Simulation summary

[HSE06] CsRbSe5 (Cm): theoretical smallest direct band-gap energy Eg,dir = 1.72 eV, theoretical fundamental gap including spin–orbit effects = 1.60 eV
[r2SCAN] tetragonal Ti2PtZn (I4/mmm): mean combined spin moment of each Ti atom and the polarization it induces = 0.83 Bohr magnetons
[r2SCAN] monoclinic Sc2Nb3C4 (C2/m): shear modulus = 139 GPa, Young's modulus (Y) = 338 GPa, Poisson coefficient = 0.22, mass per unit volume = 5.94 g cm⁻³, bulk modulus = 199 GPa, A^U = 0.10
[r2SCAN] Sr3Au2Al3 (Cmcm): worst-axis ρ0λ = 39.2 ×10⁻¹⁶ Ω m²
[r2SCAN] tetragonal CaZrIr4Si4 (P4/mmm): shortest Si–Si distance = 2.32 Å, minimum iridium–silicon bond distance d_min = 2.37 Å, minimum zirconium–silicon bond distance d_min = 3.07 Å, minimum calcium–silicon bond distance d_min = 3.10 Å
[r2SCAN+U] triclinic CoVO3 (P-1): antiferromagnetic transition temperature = 110 K, magnetic ordering temperature in the mean-field approximation = 183 K, asymptotic Curie temperature = -0.84 K, total magnon bandwidth W_mag = 107 meV, largest spin-wave velocity = 8.3 km s⁻¹, magnon velocity (minimum) = 4.1 km s⁻¹ [lab value: Néel temperature = 142 K (triclinic distorted ilmenite), Curie-Weiss temperature = -22 K (triclinic distorted ilmenite, dc susceptibility)]
[r2SCAN+U shifted to the HSE06 gap] SrFe3Cr9O19 (P63/mmc): real part of the refractive index at 589 nm with the electric field perpendicular to c = 2.65, c-axis refractive index at 589 nm = 2.60
[r2SCAN] La2Ni3AgGe4 (P-4m2): La 5d electron count per atom (filled states) = 2.3, occupied La 5d band centre relative to EF = -2.71 eV, La 4f electron count per atom (filled states) = 0.2, occupied La 4f band centre relative to EF = -1.83 eV, Ni 3d electron count per atom (filled states) = 8.9, occupied Ni 3d band centre relative to EF = -1.90 eV
[r2SCAN] Ta5RhPt4 (P4/mmm): interband ε2 at 3 eV = 13, interband ε2 at 5 eV = 12
[r2SCAN] hexagonal La2RuIr3 (P6_3/mmc): Fermi-level density of states = 0.53 per eV per atom
[r2SCAN] orthorhombic KCaVO4 (Cmcm): me* (DOS) = 2.1 m₀, effective density of states in the conduction band at 300 K = 7.5e+19 per cm³, energy separation to the next conduction band = 0.06 eV, hole effective mass = 2.3 m₀, valence band DOS mass = 5.2 m₀, effective DOS Nv (T = 300 K) = 3e+20 per cm³
[r2SCAN] tetragonal FePd12Ga3 (P4/mmm): max. atomic-sphere spin moment ms = 3.56 Bohr magnetons